| crystal | space group | functional | result |
|---|---|---|---|
| hexagonal CuLa3S7Sn | P63 | r²SCAN | atomic volume 24 Å³ per atom |
| tetragonal O10Sn3Sr4 | I4/mmm | r²SCAN | static dielectric constant 28 |
| hexagonal CuDy3Se7Si | P63 | r²SCAN | Frohlich constant for electrons 1.31; stabilisation energy of the electron polaron 29 meV; electron polaron effective mass 0.82 m_e; Fröhlich electron-phonon coupling parameter for holes 1.57; hole-polaron binding energy Eb 34 meV; hole-polaron mass m_pol 1.1 m_e |
| tetragonal bismuth oxytelluride | I4/mmm | r²SCAN | optical permittivity ε_opt 13.4; index of refraction 3.65; optical birefringence 0.573; sub-bandgap reflectance 0.325; high-frequency polarizability α∞ 19.5 Å³ per formula unit; highest infrared-active longitudinal optical mode frequency 478 1/cm |